First-principles data

At the HSE06 level, AlCu2InNi2Ti2 (space group #115) shows an electronic density of states near the Fermi level (within about 0.2 eV) of 0.348 states/eV per atom.
According to OFR2, InPt (space group #194) has an electronic density of states near the Fermi level (within about 0.2 eV) of 0.329 states/eV per atom and an average electron speed at the Fermi level of 8.764 10⁵ m/s.
At the HSE12 level, Y2ZnGa (space group Amm2) shows an electronic density of states near the Fermi level (within about 0.2 eV) of 0.474 states/eV per atom and an average electron speed at the Fermi level of 4.390 10⁵ m/s.
At the LDA level, Ag2BaGe3 (space group #191) (remark: doubtful) shows an electronic density of states near the Fermi level (within about 0.2 eV) of 0.424 states/eV per atom.
According to AM05, CuAl2-type NiTa2 has an electronic density of states near the Fermi level (within about 0.2 eV) of 1.000 states/eV per atom.
At the PBEsol level, TaTi2W3 (space group P4/mmm) shows an electronic density of states near the Fermi level (within about 0.2 eV) of 1.297 states/eV per atom, a GH of 56.75 GPa, a polycrystalline Young's modulus (Hill) of 156.8 GPa, a second-order elastic constant C11 of 297.9 GPa, a second-order elastic constant C12 of 180.6 GPa and a second-order elastic constant C13 of 183.3 GPa.
At the PBEsol level, CuGaSn (space group #216) (fixed NiGaSn cell) shows an electronic density of states near the Fermi level (within about 0.2 eV) of 0.320 states/eV per atom and an average electron speed at the Fermi level of 11.52 10⁵ m/s.
According to PBEsol, SrTiPt (space group P4/nmm) (on the lattice of SrHfPt) has an electronic density of states near the Fermi level (within about 0.2 eV) of 1.057 states/eV per atom, a directionally averaged bare plasma frequency of 3.321 eV, a ħω_p,ab of 3.943 eV, a free-carrier plasma energy in the c direction of 1.409 eV, a directionally averaged resistivity–mean free path product of 16.21 10⁻¹⁶ Ω m² and an ab-plane ρ × λ of 11.34 10⁻¹⁶ Ω m².